According to DFT (r2SCAN), NiFe₂B in Pnma has a B0 of 204 GPa.
According to DFT (r2SCAN), ZnKAsO₄ in I4̄ has a B0 of 49 GPa.
According to DFT (r2SCAN), Fe₂LaH₆ in P6/mmm has a formation enthalpy of -0.35 eV per atom.
According to r2SCAN+U, V₂OF₅ in P1 has a highest magnetic moment on any atom of 1.45 Bohr magnetons, a μ0M of 0.35 T and an E(lowest non-FM order) − E(FM) of 2 meV per magnetic atom.